| Formula | Theory | Remark | Result | measured |
|---|---|---|---|---|
| film of NiSi(001) on La2SiO5(10-1) | r²SCAN+rVV10 with HSE06 band edges | this method failed a lab check: a barrier's change between two metals on one substrate | n-SBH 2.23 eV; p-SBH 4.01 eV | - |
| film of TaN(10-10) (P-6m2) on AgGaS2(101) | r²SCAN+rVV10 with HSE06 band edges | this method failed a lab check: a barrier's change between two metals on one substrate | n-SBH 1.78 eV; p-SBH 0.50 eV | - |
| film of Au2Bi on AlN(000-1) | r²SCAN with HSE06 band edges | this method failed its lab check | n-SBH 3.52 eV; p-SBH 2.09 eV | - |
| Mg(0001)/wurtzite-structured AlN(11−20) | r²SCAN+rVV10 with HSE06 band edges | - | n-SBH 2.50 eV | Mg on AlN: Schottky barrier for electrons 1.64 eV (film, counter-electrode) |
| film of PtCoO2(0001) on CaIn2P2(0001) | r²SCAN+rVV10 with HSE06 band edges | this method failed a lab check: a barrier's change between two metals on one substrate | n-SBH 1.08 eV; p-SBH 0.06 eV | - |
| Ag(001)/sinoite-structured Si2N2O(110) | r²SCAN+rVV10 with HSE06 band edges | - | n-SBH 4.24 eV | - |
| film of TiRu(110) on GdTaO4(010) | r²SCAN+rVV10 with HSE06 band edges | this method failed a lab check: a barrier's change between two metals on one substrate; 4f levels left out | n-SBH 0.92 eV; p-SBH 4.68 eV | - |
| Be(0001) on SrF2(111) (fluorite structure) | r²SCAN+rVV10 with HSE06 band edges | - | n-SBH 3.73 eV | - |
| Ti5Si3 on Si(001), with segregated Hf | r²SCAN with HSE06 band edges | this method failed its lab check | n-SBH 0.24 eV; p-SBH 0.88 eV | - |
| film of Pd4Se(001) on SbI3(0001) | r²SCAN+rVV10 with HSE06 band edges | this method failed a lab check: a barrier's change between two metals on one substrate | n-SBH 0.74 eV; p-SBH 1.45 eV | - |
| film of PdCu on CdZnTe2(001) | r²SCAN with HSE06 band edges | this method failed its lab check | n-SBH 0.70 eV; p-SBH 0.78 eV | - |
| Hf2Cu on H-terminated diamond(110) | r²SCAN with HSE06 band edges | this method failed its lab check | n-SBH 4.84 eV; p-SBH 0.46 eV | - |